At the ωB97X-D3(BJ) level, the transition state of the gas-phase ligand exchange Nb(N(CH3)2)5 + SiH2Cl2 → Nb(N(CH3)2)4Cl + SiH2ClN(CH3)2 (singlet reaction channel) shows a Si-N distance (forming bond) of 1.90 Å and a Si-N Mayer bond order (forming bond) of 0.69.